Simulation summary

With PBEsol, we obtain for Sc substituting for Zr in C15 V2Zr (No. 227) (1 of 8 replaced) a DOS within ~0.4 eV of EF of 1.795 states/eV per atom.

Calculations on the (010) surface plane of ordered Sn0.5Ge0.5S (No. 8) (7.8 Å thin film) with revPBE (remark: doubtful: it includes the strain energy of another functional's geometry) yield a γ_surf of -0.07 J m-2.